Simulation summary

1. MnFe5Al6 (Cmmm): PBEsol mean current spin polarization ⟨P⟩ (e-ph scattering only) 19 %, maximum current spin polarization in any direction (electron–phonon scattering only) 24 %, magnitude of the mean phonon-limited current spin polarization 19 %, minimum eigenvalue of the electron-phonon resistivity tensor ρe-ph at 300 K 31.63 μΩ-cm
2. Th2Zn17-type Y2Fe17: PBEsol mean current spin polarization ⟨P⟩ (e-ph scattering only) 72 %, maximum current spin polarization in any direction (electron–phonon scattering only) 76 %, magnitude of the mean phonon-limited current spin polarization 72 %, minimum eigenvalue of the electron-phonon resistivity tensor ρe-ph at 300 K 146.64 μΩ-cm
3. Fe8Al3 (R-3m): PBEsol mean current spin polarization ⟨P⟩ (e-ph scattering only) 75 %, maximum current spin polarization in any direction (electron–phonon scattering only) 78 %, magnitude of the mean phonon-limited current spin polarization 75 %, minimum eigenvalue of the electron-phonon resistivity tensor ρe-ph at 300 K 16.22 μΩ-cm
4. Fe2AlB2 (Cmmm): PBEsol mean current spin polarization ⟨P⟩ (e-ph scattering only) 81 %, maximum current spin polarization in any direction (electron–phonon scattering only) 84 %, magnitude of the mean phonon-limited current spin polarization 81 %, minimum eigenvalue of the electron-phonon resistivity tensor ρe-ph at 300 K 26.50 μΩ-cm
5. ZrFe6Ga6 (Immm): PBEsol mean current spin polarization ⟨P⟩ (e-ph scattering only) 25 %, maximum current spin polarization in any direction (electron–phonon scattering only) 52 %, magnitude of the mean phonon-limited current spin polarization 25 %, minimum eigenvalue of the electron-phonon resistivity tensor ρe-ph at 300 K 20.83 μΩ-cm
6. Fe3Rh (Fm-3m): PBEsol mean current spin polarization ⟨P⟩ (e-ph scattering only) 74 %, maximum current spin polarization in any direction (electron–phonon scattering only) 74 %, magnitude of the mean phonon-limited current spin polarization 74 %, minimum eigenvalue of the electron-phonon resistivity tensor ρe-ph at 300 K 7.51 μΩ-cm
7. Ni5Pt3 (P4/mmm): PBEsol mean current spin polarization ⟨P⟩ (e-ph scattering only) 73 %, maximum current spin polarization in any direction (electron–phonon scattering only) 74 %, magnitude of the mean phonon-limited current spin polarization 73 %, minimum eigenvalue of the electron-phonon resistivity tensor ρe-ph at 300 K 3.90 μΩ-cm
8. Ni2Pd (Immm): PBEsol mean current spin polarization ⟨P⟩ (e-ph scattering only) 79 %, maximum current spin polarization in any direction (electron–phonon scattering only) 81 %, magnitude of the mean phonon-limited current spin polarization 79 %, minimum eigenvalue of the electron-phonon resistivity tensor ρe-ph at 300 K 2.26 μΩ-cm
9. Fe3Ge (Fm-3m): PBEsol mean current spin polarization ⟨P⟩ (e-ph scattering only) 60 %, maximum current spin polarization in any direction (electron–phonon scattering only) 60 %, magnitude of the mean phonon-limited current spin polarization 60 %, minimum eigenvalue of the electron-phonon resistivity tensor ρe-ph at 300 K 11.14 μΩ-cm
10. Fe5B3 (I4/mcm): PBEsol mean current spin polarization ⟨P⟩ (e-ph scattering only) 22 %, maximum current spin polarization in any direction (electron–phonon scattering only) 22 %, magnitude of the mean phonon-limited current spin polarization 22 %, minimum eigenvalue of the electron-phonon resistivity tensor ρe-ph at 300 K 43.82 μΩ-cm
11. Mn2FeGe3 (Cmmm): PBEsol mean current spin polarization ⟨P⟩ (e-ph scattering only) 65 %, maximum current spin polarization in any direction (electron–phonon scattering only) 81 %, magnitude of the mean phonon-limited current spin polarization 65 %, minimum eigenvalue of the electron-phonon resistivity tensor ρe-ph at 300 K 4.98 μΩ-cm
12. Fe7Ni2 (P-3m1): PBEsol mean current spin polarization ⟨P⟩ (e-ph scattering only) 95 %, maximum current spin polarization in any direction (electron–phonon scattering only) 96 %, magnitude of the mean phonon-limited current spin polarization 95 %, minimum eigenvalue of the electron-phonon resistivity tensor ρe-ph at 300 K 4.79 μΩ-cm